First-principles data

compound & symmetry & method & result \\
\hline
Cs5SbS4 & Cm & r2SCAN+rVV10 & mass density 3.08 g/cc; atomization energy per atom 2.97 eV per atom \\
KAg3S2 & Fd-3m & r2SCAN+rVV10 & mass density 5.24 g/cc; ΔE vs. competing phases 21 meV per atom; atomization energy per atom 3.24 eV per atom \\